Calculated properties

According to r2SCAN+rVV10, Zn<sub>3</sub>MnTe<sub>4</sub> in P-43m has a conduction-band density-of-states effective mass of 0.91 m_e, an effective density of states at the conduction band edge at 300 K of 2.2e+19 cm^-3, an energy distance to the next-lowest conduction band with the same spin orientation of 0.04 eV, an effective hole mass of 0.51 m_e, a valence-band density-of-states effective mass of 2.3 m_e and an effective density of states in the valence band at 300 K of 8.6e+19 cm^-3.